Relaxed structures from a DFT study of Co on Al's site in InAlP2 (P-4m2)

They can include metastable forms and reference structures, such as a clean host or a free molecule. Learned potentials proposed many of the starting structures, and made any amorphous part.

A periodic cell (Al23CoIn24P48, charge +2), relaxed in r2SCAN:
96
Lattice="0 8.0328 11.3876 8.0328 -12.0491 0 8.0328 12.0491 0" pbc="T T T"
In 8.07 -8.035 0.01
In 0.036 0.015 0.001
In 3.987 0.01 0.012
In 8.034 0.005 -0.001
In 3.987 4.011 0.011
In 8.037 4.018 0.007
In 12.044 4.02 0.014
P 8.03 -6.037 1.548
P 4.024 -1.995 1.548
P 8.031 -2.014 1.541
P 12.056 -2.013 1.541
P 4.03 6.016 1.544
P 8.024 10.06 1.54
P 7.997 2.013 1.559
P 12.084 2.008 1.56
P 8.031 6.033 1.552
P 12.053 6.033 1.558
P 8.216 -10.039 1.672
P 3.824 2.014 1.682
Al 6.023 -6.012 2.849
Al 10.048 -6.039 2.802
Al 6.031 -2.015 2.845
Al 10.041 -2.03 2.826
Al 10.038 2.012 2.846
Al 10.039 6.052 2.84
Al 6.019 10.035 2.845
Al 10.039 10.062 2.8
Co 1.999 2.012 2.887
Al 5.988 2.013 2.883
Al 14.087 2.011 2.884
Al 6.031 6.035 2.85
P 2.007 0.145 4.016
P 2.017 3.877 4.023
P 10.045 -4.051 4.129
P 6.029 -4.013 4.145
P 6.02 -0.005 4.136
P 10.046 -0.015 4.122
P 14.066 -0.006 4.139
P 6.022 4.026 4.148
P 10.046 4.037 4.139
P 14.071 4.028 4.143
P 6.029 8.036 4.144
P 10.043 8.077 4.14
In 8.041 -4.015 5.681
In 4.013 0.027 5.666
In 8.048 0.007 5.686
In 12.038 0.006 5.689
In 4.019 3.991 5.682
In 8.045 4.023 5.705
In 12.048 4.017 5.7
In 4.016 8.036 5.679
In 8.036 8.04 5.686
In 12.051 8.037 5.686
In 8.034 12.075 5.675
In 8.04 16.035 5.676
P 8.052 -6.035 7.218
P 8.03 -2.007 7.226
P 8.032 2.005 7.241
P 12.053 2.005 7.243
P 4.003 6.021 7.221
P 8.029 6.041 7.248
P 12.058 6.033 7.244
P 4.024 10.041 7.229
P 8.049 10.053 7.228
P 12.038 10.061 7.219
P 4.012 1.998 7.25
P 8.04 14.053 7.252
Al 6.029 -1.993 8.526
Al 10.042 -2.005 8.51
Al 10.042 2.016 8.531
Al 2.01 6.013 8.529
Al 6.011 6.024 8.538
Al 10.043 6.034 8.538
Al 14.072 6.017 8.534
Al 10.043 10.05 8.54
Al 6.025 10.052 8.529
Al 6.041 2.007 8.555
Al 6.013 14.052 8.551
Al 10.04 14.056 8.557
P 10.044 -0.01 9.826
P 2.014 4.023 9.836
P 6.022 4.02 9.836
P 10.042 4.017 9.829
P 14.066 4.015 9.838
P 2.014 8.045 9.821
P 10.043 8.042 9.836
P 6.008 8.052 9.85
P 14.076 8.052 9.841
P 10.044 12.047 9.843
P 6.034 -0.014 9.865
P 6.016 12.034 9.861
In 4.017 4.013 11.382
In 8.036 4.019 11.372
In 12.049 4.023 11.369
In 12.049 8.038 11.386
In 8.039 16.062 11.378

A periodic cell (Al23CoIn24P48, charge -2, atomic moments summing to 1.8 μB), relaxed in r2SCAN:
96
Lattice="0 8.0328 11.3876 8.0328 -12.0491 0 8.0328 12.0491 0" pbc="T T T"
In 8.019 -11.994 0.048
In 8.017 -8.091 0.048
In 4.014 -4.001 0.002
In 8.028 -4.032 0.006
In 12.054 -4.034 0.008
In 4.031 0.053 0.048
In 4.035 3.96 0.046
In 8.033 8.047 0.003
P 8.032 -2.011 1.549
P 12.047 -2.012 1.548
P 8.051 2.009 1.543
P 12.025 2.009 1.544
P 8.032 6.025 1.546
P 12.046 6.025 1.544
P 8.038 -10.043 1.621
P 8.034 -6.029 1.556
P 4.009 -2.007 1.557
P 4.007 2.005 1.615
P 4.008 6.018 1.557
P 8.037 10.042 1.556
Co 2.009 2.011 2.709
Al 6.025 -6.036 2.848
Al 6.017 2.006 2.808
Al 10.037 2.006 2.84
Al 14.058 2.006 2.809
Al 6.016 6.014 2.847
Al 10.038 6.023 2.849
Al 6.028 10.049 2.849
Al 10.036 -6.077 2.896
Al 6.015 -2.001 2.85
Al 10.038 -2.009 2.853
Al 10.038 10.096 2.897
P 2.011 0.112 4.034
P 2.008 3.91 4.033
P 6.026 -4.019 4.143
P 10.04 -4.017 4.145
P 6.019 0.005 4.14
P 14.065 0.005 4.14
P 6.017 4.008 4.136
P 10.04 4.012 4.146
P 14.062 4.007 4.139
P 6.022 8.031 4.142
P 10.04 8.031 4.141
P 10.041 0.001 4.152
In 3.938 -0.002 5.63
In 0.08 4.026 5.628
In 3.935 4.026 5.627
In 8.114 12.047 5.629
In 8.034 -4.024 5.706
In 8.015 -0.006 5.692
In 12.069 -0.006 5.691
In 8.015 4.013 5.685
In 12.064 4.015 5.687
In 4.012 8.026 5.705
In 8.034 8.038 5.698
In 12.045 8.039 5.698
P 4.009 2.012 7.208
P 8.032 2.006 7.247
P 12.045 2.007 7.246
P 4.009 6.014 7.249
P 8.031 6.018 7.245
P 12.047 6.022 7.247
P 8.028 10.048 7.239
P 12.048 10.049 7.24
P 8.036 14.063 7.208
P 8.036 -6.034 7.25
P 8.038 -2.009 7.254
P 4.009 10.041 7.252
Al 6.016 -2.008 8.54
Al 6 2.003 8.519
Al 6.014 6.026 8.538
Al 10.037 6.02 8.543
Al 14.062 6.027 8.54
Al 6.029 10.04 8.539
Al 10.037 10.04 8.529
Al 6.044 14.054 8.518
Al 10.038 14.06 8.508
Al 10.039 -2.01 8.573
Al 10.038 1.988 8.556
Al 2.005 6.042 8.559
P 6.03 0.005 9.826
P 2.007 4.011 9.832
P 6.025 4.011 9.827
P 10.042 4.01 9.838
P 14.057 4.011 9.827
P 6.021 8.029 9.829
P 10.041 8.031 9.833
P 14.06 8.03 9.832
P 6.02 12.055 9.823
P 10.039 12.055 9.825
P 10.042 -0.003 9.868
P 2.009 8.035 9.87
In 8.026 8.036 11.383
In 12.055 8.036 11.384
In 8.028 12.047 11.377
In 12.051 12.046 11.376

A periodic cell (Al23CoIn24P48, charge -1, atomic moments summing to 2.5 μB), relaxed in r2SCAN:
96
Lattice="0 8.0328 11.3876 8.0328 -12.0491 0 8.0328 12.0491 0" pbc="T T T"
In 8.034 -12.011 0.031
In 8.032 -8.07 0.031
In 4.016 -4.01 0.002
In 8.031 -4.024 0.005
In 12.052 -4.023 0.005
In 4.016 0.038 0.034
In 8.027 0.005 0.001
In 12.056 0.006 0.001
In 4.021 3.979 0.032
In 8.033 8.039 0.003
P 12.049 -2.007 1.55
P 8.031 6.023 1.549
P 12.048 6.022 1.548
P 8.073 -10.042 1.6
P 8.034 -6.028 1.553
P 4.012 -2.007 1.553
P 8.031 -2.008 1.55
P 3.969 2.009 1.602
P 8.033 2.008 1.554
P 12.046 2.009 1.555
P 4.012 6.022 1.552
P 8.035 10.043 1.552
Al 6.025 -6.03 2.848
Al 6.017 -2.004 2.849
Al 10.039 -2.006 2.849
Al 5.997 2.008 2.825
Al 10.038 2.007 2.847
Al 14.078 2.008 2.826
Al 6.018 6.019 2.848
Al 10.039 6.021 2.847
Al 6.027 10.045 2.849
Al 10.039 -6.043 2.869
Co 2.004 2.011 2.853
Al 10.039 10.06 2.871
P 6.027 -4.018 4.144
P 10.041 -4.011 4.145
P 2.009 0.041 4.094
P 6.021 0.003 4.142
P 10.041 0 4.149
P 14.062 0.002 4.143
P 2.011 3.98 4.096
P 6.021 4.013 4.142
P 10.042 4.014 4.147
P 14.062 4.013 4.143
P 6.024 8.032 4.143
P 10.041 8.026 4.144
In 8.035 -4.019 5.701
In 3.979 0.001 5.665
In 8.023 -0.001 5.694
In 12.059 -0.001 5.694
In 0.04 4.021 5.665
In 3.979 4.019 5.667
In 8.025 4.016 5.692
In 12.058 4.017 5.692
In 4.015 8.03 5.7
In 8.034 8.035 5.697
In 12.049 8.036 5.697
In 8.072 12.047 5.666
P 8.034 -6.03 7.248
P 8.036 -2.008 7.248
P 4.014 2.008 7.232
P 8.033 2.008 7.246
P 12.046 2.009 7.246
P 4.013 6.019 7.248
P 8.032 6.023 7.248
P 12.047 6.024 7.248
P 4.012 10.041 7.248
P 8.03 10.043 7.245
P 12.049 10.046 7.243
P 8.033 14.059 7.23
Al 6.022 -2.007 8.542
Al 6.015 2.004 8.534
Al 6.018 6.027 8.544
Al 10.039 6.024 8.546
Al 14.059 6.027 8.543
Al 6.024 10.041 8.543
Al 10.039 10.042 8.538
Al 6.031 14.055 8.532
Al 10.038 14.057 8.528
Al 10.04 -2.008 8.558
Al 10.039 1.999 8.55
Al 2.006 6.032 8.551
P 6.031 0.001 9.836
P 2.008 4.013 9.836
P 6.026 4.014 9.833
P 10.042 4.014 9.838
P 14.057 4.014 9.832
P 6.018 8.033 9.839
P 10.042 8.035 9.839
P 14.064 8.034 9.837
P 6.019 12.051 9.834
P 10.04 12.051 9.836
P 10.043 -0.001 9.852
P 2.01 8.034 9.853
In 8.028 12.045 11.385
In 12.053 12.044 11.385

A periodic cell (Al23CoIn24P48, charge +1, atomic moments summing to 1.1 μB), relaxed in r2SCAN with forces of up to 0.12 eV/Å left:
96
Lattice="0 8.0328 11.3876 8.0328 -12.0491 0 8.0328 12.0491 0" pbc="T T T"
In 8.056 -8.063 0.03
In 0.018 0.032 0.02
In 4.003 0.03 0.024
In 4.01 3.986 0.021
P 8.028 -6.038 1.545
P 4.024 -1.998 1.544
P 8.031 -2.015 1.534
P 12.053 -2.015 1.534
P 8.032 2.013 1.539
P 12.051 2.008 1.54
P 4.029 6.013 1.539
P 8.031 6.032 1.543
P 12.05 6.033 1.549
P 8.023 10.053 1.538
P 8.113 -10.047 1.686
P 3.929 2.014 1.68
Al 6.019 -6.02 2.847
Al 10.047 -6.048 2.808
Al 6.031 -2.01 2.842
Al 10.04 -2.027 2.823
Co 2.004 2.013 2.822
Al 6.031 2.014 2.846
Al 10.039 2.011 2.841
Al 6.03 6.03 2.846
Al 10.038 6.048 2.836
Al 6.017 10.038 2.842
Al 10.038 10.071 2.808
Al 14.043 2.006 2.855
P 2.004 0.119 4.027
P 2.015 3.905 4.032
P 6.029 -4.014 4.14
P 10.046 -4.048 4.126
P 6.038 0.001 4.129
P 10.045 -0.015 4.123
P 14.047 -0.005 4.136
P 6.038 4.022 4.141
P 10.044 4.033 4.137
P 14.05 4.019 4.136
P 6.026 8.035 4.141
P 10.042 8.072 4.135
In 4.001 0.031 5.631
In 0.02 3.989 5.64
In 4.006 3.994 5.647
In 8.049 12.073 5.64
In 8.04 -4.018 5.681
In 8.045 0.002 5.686
In 12.039 -0.001 5.69
In 8.043 4.018 5.7
In 12.046 4.013 5.698
In 4.014 8.034 5.682
In 8.035 8.04 5.685
In 12.05 8.039 5.683
P 8.049 -6.041 7.213
P 8.033 -2.01 7.23
P 4.018 2.003 7.232
P 8.037 2.001 7.245
P 12.047 2 7.246
P 4.004 6.015 7.217
P 8.031 6.034 7.242
P 12.054 6.031 7.238
P 4.016 10.039 7.237
P 8.043 10.059 7.217
P 12.041 10.066 7.207
P 8.037 14.056 7.23
Al 6.024 -1.993 8.523
Al 10.038 -2.012 8.528
Al 6.034 2.003 8.543
Al 10.042 2.003 8.544
Al 2.007 6.021 8.529
Al 6.011 6.023 8.532
Al 10.042 6.033 8.533
Al 14.071 6.018 8.526
Al 6.027 10.049 8.525
Al 10.042 10.053 8.521
Al 6.022 14.049 8.534
Al 10.041 14.059 8.53
P 10.044 -0.019 9.848
P 2.012 4.022 9.827
P 6.022 4.016 9.829
P 10.042 4.016 9.829
P 14.064 4.012 9.825
P 2.011 8.043 9.842
P 6.009 8.048 9.839
P 10.042 8.042 9.821
P 14.074 8.048 9.832
P 6.02 12.038 9.846
P 10.045 12.053 9.823
P 6.036 -0.012 9.857
In 4.016 4.018 11.376
In 8.032 4.013 11.37
In 12.053 4.014 11.367
In 8.036 8.036 11.374
In 12.047 8.035 11.374
In 8.041 12.054 11.379
In 12.042 12.055 11.386
In 8.036 16.065 11.371

A periodic cell (Al11CoIn12P24, charge +2), relaxed in HSE06:
48
Lattice="-4.0164 -8.0328 -5.6938 4.0164 -8.0328 5.6938 -8.0328 4.0164 5.6938" pbc="T T T"
P -3.86 -5.998 -4.006
Co -2.012 -6.013 -2.852
Al -6.01 -6 -2.788
P -2.037 -7.876 -1.726
P -2.016 -4.143 -1.727
P -6.034 -8.039 -1.576
P -2 -12.026 -1.537
P -6.03 -3.971 -1.534
In -4.037 -7.996 -0.027
In -8.06 -4.007 0.021
In -4.019 -4.043 -0.013
P -3.996 -10.01 1.507
P -0.023 -10.012 1.526
P -8.025 -6.014 1.543
P -4.011 -6.023 1.536
P -0.014 -6.018 1.547
P -4.051 -2.018 1.51
P -0.048 -2.01 1.515
P -8.202 -1.993 1.695
Al -6.005 -10.017 2.819
Al -2.022 -10.008 2.846
Al -10.058 -6.031 2.768
Al -6.019 -6.023 2.842
Al -2.048 -2.021 2.836
Al -2.024 -6.028 2.862
Al -6.031 -2.012 2.882
P -6.003 -12.02 4.132
P -6.018 -8.03 4.141
P -6.036 -4.023 4.138
P -2.016 -4.015 4.135
P -6.022 0.015 4.122
P -2.023 -8.036 4.175
P 2.024 -8.028 4.16
In -7.988 -12.042 5.684
In -8.003 -8.004 5.686
In -4.046 -8.004 5.709
In 0.004 -8.017 5.694
In -8.046 -3.969 5.653
In -4.011 -3.997 5.687
In -0.007 -4 5.683
In -8.032 -0.027 5.652
In -4.017 -0.001 5.695
P -3.976 -6.007 7.246
P 0.061 -6.004 7.227
P -4.013 -1.999 7.242
Al -6.01 -5.991 8.467
Al -1.955 -6.004 8.534
Al -6.02 -1.996 8.523

A periodic cell (Al11CoIn12P24, charge +2), relaxed in HSE06:
48
Lattice="-4.0164 -8.0328 -5.6938 4.0164 -8.0328 5.6938 -8.0328 4.0164 5.6938" pbc="T T T"
Al -6.056 -6.002 -2.819
P -2.04 -7.988 -1.671
P -2.024 -4.033 -1.67
P -6.04 -8.029 -1.576
P -2.016 -12.05 -1.55
P -6.036 -3.988 -1.546
In -4.029 -12.028 -0.007
In -8.027 -8.033 0.014
In -4.032 -8.023 -0.023
In -8.042 -3.999 0.043
In -4.024 -4.021 -0.014
P -4.009 -10.022 1.531
P -0.022 -10.015 1.534
P -8.016 -6.023 1.55
P -4.011 -6.025 1.513
P -0.016 -6.018 1.528
P -4.013 -2.006 1.519
P -0.024 -2.01 1.528
P 0.034 -14.036 1.637
P -8.066 -1.986 1.638
Al -6.012 -10.017 2.844
Al -10.041 -6.052 2.792
Al -6.009 -6.028 2.841
Al -2.026 -6.022 2.841
Co -10.043 -1.997 2.827
Al -2.023 -2.013 2.845
Al -2.024 -10.014 2.85
Al -5.992 -2.009 2.868
P 2.006 -8.009 4.149
P -6.017 -4.023 4.132
P -2.013 -4.016 4.126
P -6.008 0.01 4.128
P -6 -12.021 4.155
P -6.012 -8.025 4.161
P -2.016 -8.024 4.155
In -8.042 -3.988 5.633
In -8.037 -0.009 5.637
In -8.012 -12.041 5.676
In -8.023 -8.011 5.676
In -4.021 -8.006 5.718
In -0.006 -8.015 5.693
In -4.004 -3.998 5.69
P -3.991 -5.997 7.248
P 0.006 -6.002 7.224
P -4.005 -2.001 7.248
Al -6.015 -5.972 8.486
Al -6.023 -1.999 8.504
Al -1.985 -6.001 8.551

A periodic cell (Al11CoIn12P24, net moment 2 μB), relaxed in HSE06:
48
Lattice="-4.0164 -8.0328 -5.6938 4.0164 -8.0328 5.6938 -8.0328 4.0164 5.6938" pbc="T T T"
Al -6.047 -6.027 -2.854
P -6.035 -8.039 -1.559
P -2.014 -8.028 -1.6
P -6.032 -4.022 -1.557
P -2.026 -4.013 -1.575
P -2.001 -12.037 -1.543
In -0.012 -16.047 0.01
In 0.011 -12.068 0.024
In -4.017 -8.017 -0.029
In -8.015 -3.995 0.02
In -4.004 -3.999 -0.02
In -0.031 -4.005 -0.032
P -4.021 -10.03 1.537
P -0.012 -10.032 1.547
P -8.012 -6.033 1.542
P -4.012 -6.02 1.53
P -0.005 -6.017 1.53
P -4.003 -2.005 1.546
P 0.003 -2.011 1.537
P -0.006 -14.081 1.605
P -8.027 -2.036 1.607
Al -2.022 -10.044 2.85
Al -10.031 -6.031 2.809
Al -6.009 -6.036 2.848
Al -2.011 -6.037 2.84
Al 2.002 -6.018 2.838
Co -10.037 -1.983 2.838
Al -6.001 -2.004 2.839
Al -1.998 -2.013 2.838
Al -6.024 -10.041 2.86
Al 1.999 -10.028 2.871
P -2.021 -8.042 4.15
P 2 -8.009 4.144
P -6.007 -4.021 4.138
P -2.006 -4.024 4.133
P -6.025 -0.001 4.148
P -6.022 -12.041 4.167
P -6.018 -8.039 4.169
In -4.016 -8.05 5.737
In -0.006 -8.029 5.695
In -8.03 -4.002 5.656
In -4.005 -4.027 5.702
In -0.004 -4.016 5.694
In -4.016 -0.011 5.694
P -0.024 -6.018 7.243
P -4.024 -6.025 7.265
P -4.016 -2.012 7.25
Al -2.015 -6.016 8.565

A periodic cell (Al11CoIn12P24, charge -1, net moment 3 μB), relaxed in HSE06:
48
Lattice="-4.0164 -8.0328 -5.6938 4.0164 -8.0328 5.6938 -8.0328 4.0164 5.6938" pbc="T T T"
Al -6.022 -6.026 -2.873
Al -2.005 -10.032 -2.823
Co -2.007 -6.024 -2.845
P -2.01 -12.056 -1.553
P -2.008 -8.031 -1.568
P -6.022 -4.025 -1.555
P -2.011 -4.014 -1.57
P -6.022 -8.029 -1.547
In -0.014 -16.035 0.023
In -0.011 -12.075 0.019
In -4.014 -12.046 0.002
In -8.032 -8.026 -0.001
In -3.986 -8.042 -0.017
In -0.029 -8.05 -0.017
In -8.014 -3.985 0.018
In -3.989 -4.004 -0.021
In -0.034 -3.997 -0.017
P 0.002 -10.045 1.549
P -8.034 -6.02 1.546
P -4.021 -6.024 1.534
P 0.001 -6.023 1.526
P 0.012 -2.002 1.549
P -0.002 -14.053 1.567
P -4.025 -10.039 1.556
P -8.03 -2.008 1.569
P -4.004 -2.007 1.551
Al -2.005 -10.047 2.849
Al -6.024 -6.026 2.848
Al -2.007 -6.023 2.827
Al 1.999 -6.025 2.839
Al -6.026 -2.004 2.827
Al -1.994 -2.002 2.845
Al -6.027 -10.044 2.867
Al 2.004 -10.047 2.868
P -2.01 -8.025 4.134
P 2.005 -8.024 4.141
P -6.028 -4.013 4.144
P -2.008 -4.018 4.141
P -6.027 -12.053 4.166
P -6.023 -8.03 4.157
P -6.03 0 4.151
In -4.004 -8.063 5.713
In -0.002 -8.034 5.692
In -4.02 -4.019 5.693
P -4.024 -6.026 7.239
P -0.021 -6.023 7.241
P -4.014 -2.007 7.242
Al -2.023 -6.022 8.55

A periodic cell (Al11CoIn12P24, charge -2, net moment 2 μB), relaxed in HSE06:
48
Lattice="-4.0164 -8.0328 -5.6938 4.0164 -8.0328 5.6938 -8.0328 4.0164 5.6938" pbc="T T T"
Al -6.042 -6.025 -2.884
Al -2.003 -9.997 -2.791
P -2.013 -12.051 -1.556
P -2.001 -7.958 -1.619
P -2.007 -4.089 -1.622
P -6.024 -4.03 -1.554
P -6.021 -8.024 -1.541
In -3.951 -4.004 -0.053
In -0.031 -16.016 0.047
In -0.028 -12.092 0.043
In -4.013 -12.044 0.007
In -0.063 -8.053 -0.042
In -8.029 -8.019 0.008
In -3.945 -8.041 -0.048
In -7.997 -3.966 0.043
In -0.067 -3.99 -0.045
P 0.002 -10.04 1.549
P -4.018 -6.024 1.524
P -0.002 -6.02 1.514
P -0.032 -14.053 1.592
P -4.028 -10.033 1.558
P -8.026 -6.02 1.563
P -8.006 -2.009 1.603
P -3.978 -2.014 1.551
P 0.027 -2.005 1.551
Co -10.046 -2.009 2.721
Al -2.003 -10.053 2.847
Al -2.005 -6.023 2.819
Al 1.986 -6.024 2.838
Al -6.004 -2.006 2.816
Al -1.976 -1.994 2.845
Al 1.99 -10.082 2.903
Al -6.025 -10.045 2.881
Al -6.009 -6.03 2.856
P -2.012 -8.025 4.133
P 2.001 -8.027 4.137
P -6.022 -4.013 4.15
P -2.009 -4.018 4.144
P -6.029 -12.048 4.189
P -6.024 -8.034 4.178
P -6.025 -0.004 4.158
In -3.994 -8.085 5.739
In -0.003 -8.038 5.695
In -4.022 -4.027 5.703
P -0.052 -6.022 7.245
P -4.038 -6.028 7.254
P -4.015 -2.007 7.25
Al -2.04 -6.019 8.568

A periodic cell (Al11CoIn12P24, charge +4), relaxed in HSE06:
48
Lattice="-4.0164 -8.0328 -5.6938 4.0164 -8.0328 5.6938 -8.0328 4.0164 5.6938" pbc="T T T"
P -3.837 -6.01 -3.95
Al -6.001 -6.015 -2.775
Co -2.018 -6.024 -2.811
P -2.036 -7.896 -1.711
P -2.017 -4.146 -1.708
P -6.032 -8.053 -1.55
P -2.004 -12.043 -1.528
P -6.017 -3.978 -1.513
In -4.032 -8.006 -0.03
In -4.009 -4.061 -0.011
In -12.012 -4.029 -0.022
In -8.061 -4.034 -0.019
P -3.987 -10.021 1.526
P -4.048 -2.031 1.532
P -0.042 -2.02 1.549
P -0.012 -10.029 1.551
P -8.037 -6.013 1.56
P -4.01 -6.038 1.559
P -0.013 -6.028 1.573
P -8.238 -1.998 1.755
Al -6.001 -10.022 2.815
Al -2.011 -10.025 2.845
Al -10.064 -6.042 2.803
Al -6.02 -6.035 2.842
Al -2.047 -2.03 2.842
Al -2.022 -6.036 2.864
Al 2.008 -6.026 2.855
Al -6.025 -2.021 2.893
P -6.009 -12.021 4.123
P -6.029 -8.043 4.134
P -6.049 -4.038 4.138
P -6.031 0.014 4.118
P -2.008 -8.052 4.193
P 2.021 -8.04 4.17
P -2.015 -4.027 4.16
In -8.012 -8.012 5.675
In -4.049 -8 5.663
In 0.014 -8.027 5.695
In -8.054 -3.979 5.657
In -4.026 -4.006 5.665
In -0.003 -4.008 5.675
In -8.037 -0.034 5.653
In -4.029 -0.014 5.675
P -3.979 -6.032 7.267
P 0.078 -6.011 7.25
P -4.018 -2.011 7.256
Al -6.015 -6.006 8.5
Al -1.943 -6.007 8.534

A periodic cell (Al11CoIn12P24, charge +4), relaxed in HSE06:
48
Lattice="-4.0164 -8.0328 -5.6938 4.0164 -8.0328 5.6938 -8.0328 4.0164 5.6938" pbc="T T T"
P -3.96 -6.013 -3.989
Al -6.048 -6.008 -2.791
Co -2.013 -6.021 -2.819
P -2.029 -8 -1.683
P -2.007 -4.039 -1.675
P -6.051 -8.041 -1.564
P -2.001 -12.068 -1.545
P -6.041 -3.988 -1.524
In -4.024 -8.032 -0.065
In -8.032 -8.039 0.014
In -8.053 -4.014 0.019
In -4.005 -4.033 -0.048
P -4.007 -6.039 1.546
P -0.015 -6.03 1.539
P -4.003 -10.033 1.557
P -0.011 -10.037 1.553
P -8.026 -6.021 1.573
P -4.018 -2.018 1.551
P -0.023 -2.011 1.553
P -8.094 -1.992 1.713
Al -6.024 -10.03 2.845
Al -10.051 -6.066 2.82
Al -2.006 -6.038 2.848
Al -2.004 -10.032 2.856
Al -6.018 -6.036 2.855
Al -5.992 -2.02 2.907
Al -2.015 -2.021 2.854
P -6.025 -4.041 4.143
P -2.023 -4.03 4.132
P -6.01 0.007 4.14
P -6.008 -12.024 4.153
P -6.021 -8.043 4.153
P -2.02 -8.042 4.165
P 2.02 -8.015 4.157
In -8.05 -4.004 5.644
In -0.009 -4.01 5.638
In -8.011 -12.054 5.676
In -8.02 -8.019 5.673
In -4.032 -8.013 5.685
In 0.001 -8.027 5.658
In -4.011 -4.012 5.677
In -8.04 -0.013 5.651
P -3.994 -6.021 7.269
P 0.013 -6.008 7.257
P -4.015 -2.018 7.26
Al -6.019 -5.981 8.515
Al -6.032 -2.012 8.52
Al -1.989 -6.014 8.569

A periodic cell (Al11CoIn12P24, charge -4), relaxed in HSE06:
48
Lattice="-4.0164 -8.0328 -5.6938 4.0164 -8.0328 5.6938 -8.0328 4.0164 5.6938" pbc="T T T"
P -3.823 -6.009 -3.989
Al -5.928 -6.005 -2.937
Al -2.016 -9.946 -2.784
P -1.986 -7.834 -1.738
P -1.991 -4.177 -1.736
P -2.022 -12.034 -1.579
P -5.987 -4.033 -1.565
P -5.994 -7.994 -1.543
In -0.138 -8.063 -0.061
In -3.862 -8.029 -0.089
In -3.872 -3.98 -0.096
In -0.131 -3.938 -0.077
In -4.013 -12.036 -0.004
In -8.028 -7.993 -0.018
In -0.032 -15.919 0.077
In -0.037 -12.168 0.073
In -7.976 -3.881 0.052
P 0.017 -10.062 1.532
P -8.039 -5.99 1.543
P -4.021 -6.009 1.507
P -0.014 -5.995 1.484
P 0.021 -1.955 1.541
P -4.025 -10.027 1.557
P -4.01 -1.994 1.554
P -8.214 -2.015 1.711
Al -1.979 -10.067 2.831
Al -6.022 -6.02 2.843
Al -2.006 -6.022 2.793
Al 1.965 -6.011 2.823
Co -10.037 -1.991 2.836
Al -6.098 -1.991 2.763
Al -1.984 -1.959 2.832
Al 1.989 -10.104 2.913
Al -6.021 -10.047 2.883
P -2.015 -8.025 4.105
P 1.998 -8.014 4.121
P -6.057 -3.994 4.136
P -2.02 -4.003 4.127
P -6.048 0.001 4.147
P -6.03 -12.048 4.185
P -6.032 -8.029 4.168
In -0.007 -8.031 5.677
In -4.047 -4.035 5.686
In -4.003 -8.168 5.762
P -4.043 -6.047 7.234
P -0.017 -6.016 7.241
P -4.017 -1.998 7.233
Al -2.035 -6.01 8.551

A periodic cell (Al11CoIn12P24, charge -4, net moment 2 μB), relaxed in HSE06 with forces of up to 0.14 eV/Å left:
48
Lattice="-4.0164 -8.0328 -5.6938 4.0164 -8.0328 5.6938 -8.0328 4.0164 5.6938" pbc="T T T"
Al -6.034 -6.015 -2.893
Al -2.014 -9.988 -2.808
P -2.02 -12.037 -1.569
P -6.025 -8.011 -1.558
P -2.007 -7.954 -1.63
P -2.006 -4.072 -1.636
P -6.018 -4.021 -1.578
In -3.95 -3.99 -0.061
In -0.025 -15.997 0.028
In -0.028 -12.089 0.027
In -4.024 -12.035 -0.004
In -8.024 -8.007 0.006
In -3.946 -8.032 -0.048
In -0.076 -8.048 -0.043
In -0.075 -3.975 -0.048
In -7.983 -3.949 0.03
P 0.009 -10.036 1.546
P -4.024 -6.008 1.517
P -0.007 -6.009 1.513
P -3.993 -1.999 1.543
P 0.012 -1.986 1.545
P -0.014 -14.044 1.591
P -4.028 -10.026 1.552
P -8.031 -6.003 1.559
P -8.014 -2 1.602
Co -10.043 -1.998 2.701
Al -2.002 -10.042 2.832
Al -6.013 -6.017 2.848
Al -2.012 -6.011 2.81
Al 1.986 -6.012 2.826
Al -6.009 -1.997 2.817
Al -1.992 -1.984 2.841
Al 2 -10.069 2.884
Al -6.016 -10.031 2.875
P -2.01 -8.016 4.104
P 2.001 -8.019 4.121
P -6.028 -4.006 4.143
P -2.019 -4.005 4.123
P -6.023 0.006 4.149
P -6.016 -12.035 4.174
P -6.02 -8.019 4.169
In -3.98 -8.082 5.723
In -0.01 -8.024 5.68
In -4.019 -4.014 5.698
P -4.021 -6.022 7.246
P -0.041 -6.014 7.239
P -4.008 -1.994 7.254
Al -2.026 -6.01 8.561

A periodic cell (Al11CoIn12P24, charge +3, net moment 1 μB), relaxed in HSE06:
48
Lattice="-4.0164 -8.0328 -5.6938 4.0164 -8.0328 5.6938 -8.0328 4.0164 5.6938" pbc="T T T"
Co -2.02 -6.011 -2.858
Al -6.057 -6.003 -2.802
P -2.041 -7.993 -1.676
P -2.026 -4.027 -1.671
P -6.03 -8.038 -1.571
P -2.012 -12.053 -1.539
P -6.026 -3.978 -1.543
In -4.024 -12.033 -0.004
In -4.026 -8.01 -0.02
In -8.041 -3.994 0.006
In -4.02 -4.03 -0.009
P -4.006 -10.018 1.523
P -0.025 -10.024 1.537
P -4.006 -6.023 1.53
P -0.006 -6.02 1.535
P -4.011 -2.008 1.513
P -0.025 -2.004 1.533
P -8.022 -6.024 1.556
P 0.043 -14.035 1.676
P -8.072 -1.985 1.657
Al -5.997 -10.02 2.834
Al -2.029 -10.009 2.843
Al -10.055 -6.059 2.805
Al -6.002 -6.025 2.837
Al -2.015 -6.022 2.839
Al 2.001 -6.018 2.836
Al -2.028 -2.017 2.836
Al -5.981 -2.005 2.859
P -6.009 -12.021 4.148
P -6.018 -8.028 4.15
P -6.036 -4.017 4.126
P -2.002 -4.015 4.128
P -6.028 0.013 4.123
P -2.006 -8.023 4.156
P 2.009 -8.01 4.159
In -8.053 -3.987 5.641
In -4.009 -3.999 5.644
In -8.049 -0.011 5.647
In -8.012 -12.042 5.675
In -8.02 -8.012 5.674
In -4.019 -8.008 5.676
In -0.002 -8.012 5.698
In -4.018 -0.004 5.667
P 0.02 -6.002 7.234
P -3.993 -5.995 7.26
P -4.008 -2.005 7.258
Al -6.031 -5.968 8.496
Al -1.967 -6.001 8.541
